Simulation summary

crystal & method & remark & exchange rate per path with a surface atom at 25 °C [s⁻¹] & exchange rate per path with a surface atom at 100 °C [s⁻¹] & exchange rate per path with a surface atom at 250 °C [s⁻¹] & exchange rate per path with a surface atom at 400 °C [s⁻¹] \\
\hline
Ge adatom on W(100) & transition-state theory on RPBE with r2SCAN+rVV10's prefactor & the same calculation in r2SCAN+rVV10 missed its lab check on barriers; the prefactor is assumed, and may be tenfold off & 3.5e-20 & 1e-13 & 2.5e-06 & 0.031 \\
one W adatom on the Pt(111) surface biaxially compressed by 1.5% & transition-state theory on PBEsol with r2SCAN+rVV10's prefactor & not checked against measurements; the prefactor is assumed, and may be tenfold off & 3.5e-08 & 0.00038 & 15 & 5500 \\